Compound	Space group	Method	Result
Al3 Nb1 Ti3	P6$_{3}$/m, #176	DFT (r2SCAN)	V$_{zz}$ at the Ti nucleus -3.32 ×10²¹ V/m²; EFG asymmetry (Ti) 0.18; unsigned quadrupole coupling constant (QCC) of Ti 19.8 MHz; Ti NQR frequency ν$_{NQR}$ (highest line) 4.24 MHz; V$_{zz}$ at the Nb nucleus 5.39 ×10²¹ V/m²; EFG asymmetry (Nb) 0.00
Fe2 H13 Li1 Mg4	P6$_{3}$/mmc, #194	DFT (r2SCAN)	V$_{zz}$ at the Li nucleus -0.28 ×10²¹ V/m²; EFG asymmetry (Li) 0.00; unsigned quadrupole coupling constant (QCC) of Li 0.267 MHz; Li NQR frequency ν$_{NQR}$ (highest line) 0.133 MHz; V$_{zz}$ at the Fe nucleus 0.25 ×10²¹ V/m²; EFG asymmetry (Fe) 0.00
BaSrCa2Au	P4/mmm	DFT (r2SCAN)	V$_{zz}$ at the Ba nucleus -7.12 ×10²¹ V/m²; EFG asymmetry (Ba) 0.00; unsigned quadrupole coupling constant (QCC) of Ba 40.7 MHz; Ba NQR frequency ν$_{NQR}$ (highest line) 20.3 MHz; V$_{zz}$ at the Sr nucleus -0.74 ×10²¹ V/m²; EFG asymmetry (Sr) 0.00
La2InSn5	Pbam	DFT (r2SCAN)	V$_{zz}$ at the In nucleus 7.89 ×10²¹ V/m²; EFG asymmetry (In) 0.09; unsigned quadrupole coupling constant (QCC) of In 147 MHz; In NQR frequency ν$_{NQR}$ (highest line) 24.5 MHz
Sr2FeO3F	P4/nmm	r2SCAN+U	V$_{zz}$ at the Fe nucleus 5.15 ×10²¹ V/m²; EFG asymmetry (Fe) 0.00; V$_{zz}$ at the F nucleus -1.04 ×10²¹ V/m²; EFG asymmetry (F) 0.00
Al16Si2B6O37	C2/m	DFT (r2SCAN)	V$_{zz}$ at the Si nucleus -0.81 ×10²¹ V/m²; EFG asymmetry (Si) 0.74
F1 O4 Pb1 Re1	C2/m, #12	r2SCAN+rVV10	V$_{zz}$ at the Pb nucleus -26.4 ×10²¹ V/m²; EFG asymmetry (Pb) 0.38; V$_{zz}$ at the Re nucleus -8.00 ×10²¹ V/m²; EFG asymmetry (Re) 0.02; unsigned quadrupole coupling constant (QCC) of Re 375 MHz; Re NQR frequency ν$_{NQR}$ (highest line) 113 MHz
K3 S6 Sc2 Y1	C2/m, #12	DFT (r2SCAN)	V$_{zz}$ at the Y nucleus 2.68 ×10²¹ V/m²; EFG asymmetry (Y) 0.02; V$_{zz}$ at the Sc nucleus 0.48 ×10²¹ V/m²; EFG asymmetry (Sc) 0.05; unsigned quadrupole coupling constant (QCC) of Sc 2.56 MHz; Sc NQR frequency ν$_{NQR}$ (highest line) 0.548 MHz
In5 La4 Pd2	P2/m, #10	DFT (r2SCAN)	V$_{zz}$ at the Pd nucleus 14.5 ×10²¹ V/m²; EFG asymmetry (Pd) 0.38; unsigned quadrupole coupling constant (QCC) of Pd 232 MHz; Pd NQR frequency ν$_{NQR}$ (highest line) 67.7 MHz
Ca1 La5 Y4	P4/mmm, #123	DFT (r2SCAN)	V$_{zz}$ at the Ca nucleus -0.66 ×10²¹ V/m²; EFG asymmetry (Ca) 0.74; unsigned quadrupole coupling constant (QCC) of Ca 0.654 MHz; Ca NQR frequency ν$_{NQR}$ (highest line) 0.132 MHz
B1 Mo1 Ni1	Pnma, #62	DFT (r2SCAN)	V$_{zz}$ at the Mo nucleus -3.33 ×10²¹ V/m²; EFG asymmetry (Mo) 0.45; unsigned quadrupole coupling constant (QCC) of Mo 1.77 MHz; Mo NQR frequency ν$_{NQR}$ (highest line) 0.512 MHz; V$_{zz}$ at the Ni nucleus 2.53 ×10²¹ V/m²; EFG asymmetry (Ni) 0.35
Cu1 Dy1 Pb1 Se3	Pnma, #62	DFT (r2SCAN)	V$_{zz}$ at the Pb nucleus -6.28 ×10²¹ V/m²; EFG asymmetry (Pb) 0.13; V$_{zz}$ at the Cu nucleus -1.32 ×10²¹ V/m²; EFG asymmetry (Cu) 0.23; unsigned quadrupole coupling constant (QCC) of Cu 7.00 MHz; Cu NQR frequency ν$_{NQR}$ (highest line) 3.53 MHz
Cu1 Ga2 Y3	Pnma, #62	DFT (r2SCAN)	V$_{zz}$ at the Cu nucleus 7.10 ×10²¹ V/m²; EFG asymmetry (Cu) 0.17; unsigned quadrupole coupling constant (QCC) of Cu 37.8 MHz; Cu NQR frequency ν$_{NQR}$ (highest line) 19.0 MHz
Li1 O6 Sb1 Sr3	R-3c, #167	DFT (r2SCAN)	V$_{zz}$ at the Li nucleus -0.036 ×10²¹ V/m²; EFG asymmetry (Li) 0.00; unsigned quadrupole coupling constant (QCC) of Li 0.035 MHz; Li NQR frequency ν$_{NQR}$ (highest line) 0.017 MHz; V$_{zz}$ at the Sr nucleus -4.38 ×10²¹ V/m²; EFG asymmetry (Sr) 0.69
Cu1 Mn2 Te4	Fd-3m, #227	r2SCAN+rVV10	V$_{zz}$ at the Cu nucleus 0.00 ×10²¹ V/m²; V$_{zz}$ at the Mn nucleus 0.30 ×10²¹ V/m²; EFG asymmetry (Mn) 0.00; unsigned quadrupole coupling constant (QCC) of Mn 2.36 MHz; Mn NQR frequency ν$_{NQR}$ (highest line) 0.709 MHz
Ge3 V5	P6$_{3}$/mcm, #193	DFT (r2SCAN)	V$_{zz}$ at the Ge nucleus 8.57 ×10²¹ V/m²; EFG asymmetry (Ge) 0.44; unsigned quadrupole coupling constant (QCC) of Ge 40.6 MHz; Ge NQR frequency ν$_{NQR}$ (highest line) 6.67 MHz